First-principles data

Within DFT-PBEsol, stannite-type SnFeCu<sub>2</sub>Se<sub>4</sub> (remark: not the ground state) is found to have an electronic DOS in a window of about ±0.2 eV centered on the Fermi energy of 0.448 states/eV per atom, a DOS spin polarization near E<sub>F</sub> of -43.43 % and a highest spin magnetic moment among all atomic sites of 2.888 Bohr magnetons.